Computed values

r2SCAN+D4 gives As₃POS₅ (P1, No. 1) a calculated smallest direct gap of 2.79 eV.